First-principles data

* fluorite-type PtSn2 in Fm-3m, Ni substituting for Pt, 1 in 8: r2SCAN+rVV10 substitution energy 0.95 eV
* wadsleyite (dimagnesium silicate) in Imma: HSE06 calculated widest gap near the Fermi level 6.653 eV, calculated gap between filled and empty levels 6.653 eV [measured: Mg2SiO4 (forsterite, olivine, Pnma): band gap = 8.8 eV (approximate)]
* K2Na2SeTe in P4mm: PBEsol bulk modulus 20 GPa
* Sr8ZnBi5 in I-4, neutral H at an interstitial site (H_i), 28-site supercell, all Δμ = 0 relative to the elemental phases: r2SCAN+SOC (remark: doubtful: it includes the strain energy of another functional's geometry) formation energy -0.69 eV
* Ti2Ir6B in P4/mmm, Fe incorporated on the Ir sublattice (Fe_Ir) (13-fold site), 1 of 24 replaced: PBEsol density of states within about 0.4 eV of the Fermi level 0.388 states/eV per atom, spin polarisation near the Fermi level -0.84 %, net spin moment of the cell 0.324 μB, largest spin moment on one atom 0.463 μB
* LiSr2RuO6 in P2_1/c, Na incorporated on the Sr sublattice (Na_Sr), 1 of 8 replaced: r2SCAN density of states within about 0.4 eV of the Fermi level 0.340 states/eV per atom, spin polarisation near the Fermi level 59.21 %, net spin moment of the cell 2.946 μB, largest spin moment on one atom 0.460 μB
* InRhBr6 in C2, sheet, 1 layer: HSE06+D3 mean distance to the nearest neighbour 2.507 Å, height between the outermost atoms 2.919 Å, lattice constant a 6.590 Å
* NaSeAsS in Cc: r2SCAN calculated widest gap near the Fermi level 1.258 eV, calculated gap between filled and empty levels 1.258 eV
* KNaZnSe2 in C2/c: PBEsol volume 27.5 Å³/atom
* ZrNi2Si2 in I4/mmm, In substituting for Si, 1 in 10: r2SCAN+SOC density of states within about 0.4 eV of the Fermi level 0.599 states/eV per atom
* GeSi3 in Pm, neutral Si vacancy (site 2 of 12), 32-atom cell, Ge-rich: r2SCAN (remark: doubtful: it includes the strain energy of another functional's geometry) formation energy 2.85 eV
* K2VBr6, (111)-oriented film, ~12 Å thick, indexed on the ordered crystal's axes, outermost K replaced by Rb: PBEsol magnetic moment 0.11 μB/atom
* Co2TeO3Cl2, freestanding sheet: PBEsol largest spin moment on one atom 2.417 μB
* HoOH in F-43m: MACE-MPA-0 (machine-learned potential) shear modulus (Hill average) 71.94 GPa, Young's modulus (Hill average) 184.1 GPa, elastic constant C11 235.0 GPa, elastic constant C12 90.95 GPa, elastic constant C44 71.87 GPa, Poisson's ratio (Hill average) 0.279
* CsInBr3 in R-3, Ge substituting for In (site 1 of 2), 1 in 6: r2SCAN+D3(BJ)-ATM (remark: doubtful: the moment doesn't fit the electron count, so bands are partly filled on this k-mesh) net spin moment of the cell 0.556 μB, largest spin moment on one atom 0.069 μB
* Au2Zn2In in I4/mmm, Pb substituting for In, 1 in 5: rMS-RPBEl (remark: doubtful: it includes the strain energy of another functional's geometry) substitution energy 0.06 eV
* HfPdCu in P4/mmm: PBEsol bulk modulus 169 GPa
* La6SiP2S3 in C2/m, neutral Si self-interstitial (Si_i), 36-site supercell, all Δμ = 0 relative to the elemental phases: vdW-DF3-opt2 (remark: doubtful: it includes the strain energy of another functional's geometry) formation energy 1.22 eV
* TiMo3Se8 in P-6m2, I incorporated on the Se sublattice (I_Se) (site 2 of 4), 1 of 24 replaced: rVV10 density of states within about 0.4 eV of the Fermi level 0.338 states/eV per atom
* KErTe2 in R-3m, (11-20) surface, 4.4 Å film: BEEF-vdW magnetic moment 0.75 μB/atom
* 6R-tantalum(IV) selenide in R3m, Cr incorporated on the Ta sublattice (Cr_Ta) (site 1 of 2), 1 of 8 replaced: optB88-vdW spin polarisation near the Fermi level -3.54 %, net spin moment of the cell 2.576 μB, largest spin moment on one atom 2.652 μB
* Ti5Mo3N4 in Pmm2: r2SCAN+SOC density of states within about 0.4 eV of the Fermi level 0.608 states/eV per atom
* V3W5(110) slab in P4/mmm, 8.7-Å-thick slab: HISS calculated band gap 0.00 eV
* scheelite SrWO4 in I41/a, (101) surface, 4.9 Å film: r2SCAN electron affinity 1.59 eV